{"compound": "RhAl", "space_group": "Pm-3m", "system": "F migration by the interstitial mechanism", "method": "PBEsol + harmonic transition-state theory on rescaled r2SCAN geometries and vibrations", "remark": "not checked against measurements; most of the impurity would be trapped at vacancies, so a measured diffusivity would be lower", "log10 of the diffusion coefficient in m²/s at 100 °C": -12.3, "log10 of the diffusion coefficient in m²/s at 400 °C": -9.7, "log10 of the diffusion coefficient in m²/s at 800 °C": -8.5, "activation energy for diffusion from the Arrhenius slope at 400 °C [eV]": 0.43, "common logarithm of the diffusion frequency factor D₀ in m²/s at 400 °C": -6.5}
{"compound": "trimolybdenum silicide (Mo3Si)", "space_group": "Pm-3n", "system": "F diffusing interstitially", "method": "PBEsol + harmonic transition-state theory on rescaled r2SCAN geometries and vibrations", "remark": "not checked against measurements; most of the impurity would be trapped at vacancies, so a measured diffusivity would be lower", "log10 of the diffusion coefficient in m²/s at 100 °C": -10.2, "log10 of the diffusion coefficient in m²/s at 400 °C": -8.8, "log10 of the diffusion coefficient in m²/s at 800 °C": -8.2, "activation energy for diffusion from the Arrhenius slope at 400 °C [eV]": 0.23, "common logarithm of the diffusion frequency factor D₀ in m²/s at 400 °C": -7.1}
{"compound": "cobalt metal (Co)", "space_group": "Fm-3m", "system": "N diffusing interstitially, ferromagnetic", "method": "r2SCAN + harmonic transition-state theory on rescaled RPBE geometries and vibrations", "remark": "the same calculation in RPBE missed its lab check on diffusivities; this functional tends to overestimate metals' moments", "log10 of the diffusion coefficient in m²/s at 100 °C": -27.5, "log10 of the diffusion coefficient in m²/s at 400 °C": -18.0, "log10 of the diffusion coefficient in m²/s at 800 °C": -13.6, "activation energy for diffusion from the Arrhenius slope at 400 °C [eV]": 1.57, "common logarithm of the diffusion frequency factor D₀ in m²/s at 400 °C": -6.2}
{"compound": "TiSi", "space_group": "Pnma", "system": "H migration by the interstitial mechanism, no tunneling, in the fastest direction, along [010]", "method": "r2SCAN+rVV10 + harmonic transition-state theory on rescaled r2SCAN geometries and vibrations", "remark": "not checked against measurements", "log10 of the diffusion coefficient in m²/s at 100 °C": -15.4, "log10 of the diffusion coefficient in m²/s at 400 °C": -11.2, "log10 of the diffusion coefficient in m²/s at 800 °C": -9.2, "activation energy for diffusion from the Arrhenius slope at 400 °C [eV]": 0.70, "common logarithm of the diffusion frequency factor D₀ in m²/s at 400 °C": -5.9}
{"compound": "titanium disilicide (TiSi2)", "space_group": "Cmcm", "system": "O diffusing interstitially, in the slowest direction, along [010]", "method": "PBEsol + harmonic transition-state theory on rescaled r2SCAN geometries and vibrations", "remark": "not checked against measurements; most of the impurity would be trapped at vacancies, so a measured diffusivity would be lower; reaching this path from the most stable site may cost more", "log10 of the diffusion coefficient in m²/s at 100 °C": -19.7, "log10 of the diffusion coefficient in m²/s at 400 °C": -13.5, "log10 of the diffusion coefficient in m²/s at 800 °C": -10.7, "activation energy for diffusion from the Arrhenius slope at 400 °C [eV]": 1.02, "common logarithm of the diffusion frequency factor D₀ in m²/s at 400 °C": -5.9}
{"compound": "titanium (Ti)", "space_group": "P6_3/mmc", "system": "F diffusing interstitially, in the slowest direction, nearly isotropic", "method": "r2SCAN + harmonic transition-state theory", "remark": "not checked against measurements", "log10 of the diffusion coefficient in m²/s at 100 °C": -26.7, "log10 of the diffusion coefficient in m²/s at 400 °C": -17.6, "log10 of the diffusion coefficient in m²/s at 800 °C": -13.3, "activation energy for diffusion from the Arrhenius slope at 400 °C [eV]": 1.53, "common logarithm of the diffusion frequency factor D₀ in m²/s at 400 °C": -6.1}
{"compound": "aluminium (Al)", "space_group": "Fm-3m", "system": "N diffusing interstitially", "method": "PBEsol + harmonic transition-state theory on rescaled r2SCAN geometries and vibrations", "remark": "the same calculation in r2SCAN missed its lab check on diffusivities", "log10 of the diffusion coefficient in m²/s at 100 °C": -18.2, "log10 of the diffusion coefficient in m²/s at 400 °C": -12.7, "log10 of the diffusion coefficient in m²/s at 800 °C": -10.2, "activation energy for diffusion from the Arrhenius slope at 400 °C [eV]": 0.92, "common logarithm of the diffusion frequency factor D₀ in m²/s at 400 °C": -5.8}
{"compound": "niobium subnitride (Nb2N)", "space_group": "P-31m", "system": "H diffusing interstitially, no tunneling, in the slowest direction, along [001]", "method": "RPBE + harmonic transition-state theory on rescaled r2SCAN geometries and vibrations", "remark": "not checked against measurements; reaching this path from the most stable site may cost more", "log10 of the diffusion coefficient in m²/s at 100 °C": -19.3, "log10 of the diffusion coefficient in m²/s at 400 °C": -13.3, "log10 of the diffusion coefficient in m²/s at 800 °C": -10.6, "activation energy for diffusion from the Arrhenius slope at 400 °C [eV]": 0.99, "common logarithm of the diffusion frequency factor D₀ in m²/s at 400 °C": -5.9}
{"compound": "titanium monoaluminide (TiAl)", "space_group": "P4/mmm", "system": "P diffusing interstitially, in the fastest direction, along [001]", "method": "RPBE + harmonic transition-state theory on rescaled r2SCAN geometries and vibrations", "remark": "not checked against measurements; run without spin, though r2SCAN would give the crystal moments; most of the impurity would be trapped at vacancies, so a measured diffusivity would be lower", "log10 of the diffusion coefficient in m²/s at 100 °C": -26.7, "log10 of the diffusion coefficient in m²/s at 400 °C": -17.2, "log10 of the diffusion coefficient in m²/s at 800 °C": -12.7, "activation energy for diffusion from the Arrhenius slope at 400 °C [eV]": 1.59, "common logarithm of the diffusion frequency factor D₀ in m²/s at 400 °C": -5.3}
{"compound": "an extra H atom in amorphous Ta4N5", "system": "mean over cells, no tunneling", "method": "PBEsol + harmonic transition-state theory on rescaled r2SCAN geometries and vibrations", "remark": "not checked against measurements; for H in metallic glasses such barriers are mostly above the measured ones; a learned potential made the glass; may be off by several orders of magnitude", "log₁₀ D (D in m²/s) at 25 °C": -34.4, "log₁₀ D (D in m²/s) at 100 °C": -28.8, "log₁₀ D (D in m²/s) at 400 °C": -18.7}
{"compound": "Ru2Al3", "space_group": "I4/mmm", "system": "N migration by the interstitial mechanism, in the fastest direction, within the (001) plane", "method": "r2SCAN+rVV10 + harmonic transition-state theory on rescaled r2SCAN geometries and vibrations", "remark": "not checked against measurements; reaching this path from the most stable site may cost more", "log10 of the diffusion coefficient in m²/s at 100 °C": -25.3, "log10 of the diffusion coefficient in m²/s at 400 °C": -16.8, "log10 of the diffusion coefficient in m²/s at 800 °C": -12.8, "activation energy for diffusion from the Arrhenius slope at 400 °C [eV]": 1.41, "common logarithm of the diffusion frequency factor D₀ in m²/s at 400 °C": -6.2}
{"compound": "nickel monosilicide (NiSi)", "space_group": "Pnma", "system": "N diffusing interstitially, in the fastest direction, along [100]", "method": "r2SCAN + harmonic transition-state theory", "remark": "not checked against measurements; one hop wasn't confirmed by a DFT saddle, so a barrier may be higher; reaching this path from the most stable site may cost more", "log10 of the diffusion coefficient in m²/s at 100 °C": -18.5, "log10 of the diffusion coefficient in m²/s at 400 °C": -13.2, "log10 of the diffusion coefficient in m²/s at 800 °C": -10.8, "activation energy for diffusion from the Arrhenius slope at 400 °C [eV]": 0.87, "common logarithm of the diffusion frequency factor D₀ in m²/s at 400 °C": -6.8}
{"compound": "columbium (Nb)", "space_group": "Im-3m", "system": "H diffusing interstitially, no tunneling", "method": "RPBE + harmonic transition-state theory on rescaled r2SCAN geometries and vibrations", "remark": "the same calculation in r2SCAN missed its lab check on activation energies; rough, as the barrier is comparable to kT", "log10 of the diffusion coefficient in m²/s at 100 °C": -8.6, "log10 of the diffusion coefficient in m²/s at 400 °C": -7.7, "log10 of the diffusion coefficient in m²/s at 800 °C": -7.3, "activation energy for diffusion from the Arrhenius slope at 400 °C [eV]": 0.14, "common logarithm of the diffusion frequency factor D₀ in m²/s at 400 °C": -6.7}
{"compound": "tantalum heminitride (Ta2N)", "space_group": "P-31m", "system": "H diffusing interstitially, no tunneling, in the fastest direction, within the (001) plane", "method": "RPBE + harmonic transition-state theory on rescaled r2SCAN geometries and vibrations", "remark": "not checked against measurements; reaching this path from the most stable site may cost more", "log10 of the diffusion coefficient in m²/s at 100 °C": -13.3, "log10 of the diffusion coefficient in m²/s at 400 °C": -10.2, "log10 of the diffusion coefficient in m²/s at 800 °C": -8.9, "activation energy for diffusion from the Arrhenius slope at 400 °C [eV]": 0.49, "common logarithm of the diffusion frequency factor D₀ in m²/s at 400 °C": -6.6}
{"compound": "tungsten hemicarbide (W2C)", "space_group": "P-31m", "system": "H diffusing interstitially, no tunneling, in the slowest direction, along [001]", "method": "r2SCAN + harmonic transition-state theory", "remark": "not checked against measurements; most of the impurity would be trapped at vacancies, so a measured diffusivity would be lower; reaching this path from the most stable site may cost more", "log10 of the diffusion coefficient in m²/s at 100 °C": -20.4, "log10 of the diffusion coefficient in m²/s at 400 °C": -14.2, "log10 of the diffusion coefficient in m²/s at 800 °C": -11.4, "activation energy for diffusion from the Arrhenius slope at 400 °C [eV]": 1.01, "common logarithm of the diffusion frequency factor D₀ in m²/s at 400 °C": -6.6}
{"compound": "tantalum diboride (TaB2)", "space_group": "P6/mmm", "system": "H diffusing interstitially, no tunneling, in the fastest direction, within the (001) plane", "method": "r2SCAN+rVV10 + harmonic transition-state theory on rescaled r2SCAN geometries and vibrations", "remark": "not checked against measurements; the real crystal is probably full of vacancies, unlike this ideal one; most of the impurity would be trapped at vacancies, so a measured diffusivity would be lower", "log10 of the diffusion coefficient in m²/s at 100 °C": -12.4, "log10 of the diffusion coefficient in m²/s at 400 °C": -9.8, "log10 of the diffusion coefficient in m²/s at 800 °C": -8.6, "activation energy for diffusion from the Arrhenius slope at 400 °C [eV]": 0.44, "common logarithm of the diffusion frequency factor D₀ in m²/s at 400 °C": -6.5}